First-principles data

transition-state theory on optB88-vdW//r2SCAN+rVV10 run on hydroxylated monoclinic ZrO2(-111), with 4.5 bridging OH per nm², MoO2Cl2 adsorbed on a full inhibitor layer of butylphosphonic acid (bound by BuPO3H2 + OH* → PC4H10O3* + H2O; 4.5 per nm²), less one molecule per cell,, 1.33 nm² cell, gas at 10 Pa (remark: not checked against measurements; the reference layer relaxed to a lower form; with estimated vibrations) finished: log10 of the equilibrium fractional coverage by the intact molecule, ignoring reactions (400 °C) = -9.4
transition-state theory on HSE06-D3(BJ)//r2SCAN+rVV10 run on AlN(0001) surface terminated by NH2 on three quarters of the top Al and by NH3 on the remaining quarter, (cyclopentadienyl)trimethoxohafnium adsorbed, 1.00 nm² cell, gas at 10 Pa (remark: not checked against measurements; the polar slab has an unscreened field) finished: log10 of the equilibrium fractional coverage by the intact molecule, ignoring reactions (250 °C) = -9.7
transition-state theory on r2SCAN+rVV10 run on clean (0001) facet of Ru, Hf(NO3)4 adsorbed on a full inhibitor layer of (dimethylamino)trimethylsilane (bound by SiMe3(NMe2) → SiC5H14N* + ½ H2; 1.9 per nm²), less one molecule per cell,, 1.57 nm² cell, gas at 10 Pa (remark: not checked against measurements; with estimated vibrations) finished: log10 of the equilibrium fractional coverage by the intact molecule, ignoring reactions (250 °C) = 0.0
transition-state theory on ωB97M-V//r2SCAN+rVV10 run on a-HfO2 (6.7 OH/nm²), MoOF4 adsorbed, 1.19 nm² cell, gas at 10 Pa (remark: not checked against measurements; includes a rearrangement of the surface; one patch of a glass that a learned potential made; the adsorbed molecule has a nearly broken bond) finished: log10 of the equilibrium fractional coverage by the intact molecule, ignoring reactions (250 °C) = 0.0
transition-state theory on r2SCAN+rVV10 run on a-SiO2 (4.1 OH/nm²), MoO2Cl2 adsorbed on a full inhibitor layer of HCOOH (bound by HCOOH + OH* → CHO2* + H2O; 4.1 per nm²), 1.45 nm² cell, gas at 10 Pa (remark: not checked against measurements; one patch of a glass that a learned potential made; the slab has a lower form; with estimated vibrations) finished: log10 of the equilibrium fractional coverage by the intact molecule, ignoring reactions (400 °C) = -6.2
transition-state theory on r2SCAN+rVV10 run on clean (110) facet of Mo, MoCl5 adsorbed on a full inhibitor layer of benzenethiol (bound by PhSH → C6H5* + S* + ½ H2; 2.0 per nm²), less one molecule per cell,, 1.54 nm² cell, gas at 10 Pa (remark: not checked against measurements; with estimated vibrations) finished: log10 of the equilibrium fractional coverage by the intact molecule, ignoring reactions (400 °C) = 0.0
transition-state theory on r2SCAN+rVV10 run on clean (110) facet of W, HfCl4 adsorbed on a full inhibitor layer of trimethylamine (bound by NMe3 → C3H8N* + ½ H2; 3.4 per nm²), 1.48 nm² cell, gas at 10 Pa (remark: not checked against measurements; it binds more strongly between the inhibitors; rates may be too high at low temperature; with estimated vibrations) finished: log10 of the equilibrium fractional coverage by the intact molecule, ignoring reactions (250 °C) = -8.5
transition-state theory on rev-vdW-DF2//r2SCAN+rVV10 run on a-Ta2O5 (4.7 OH/nm²), acetic acid adsorbed, 1.27 nm² cell, gas at 10 Pa (remark: not checked against measurements; one patch of a glass that a learned potential made; the slab has a lower form) finished: log10 of the equilibrium fractional coverage by the intact molecule, ignoring reactions (250 °C) = -0.6